Computed values

Compound	Symmetry	Theory	on-site magnetic moment m_Mn [μ_B]	on-site magnetic moment m_Se [μ_B]	on-site magnetic moment m_At [μ_B]
MnSeAt	Pmmn, no. 59	r2SCAN+rVV10	3.99	-0.12	-0.07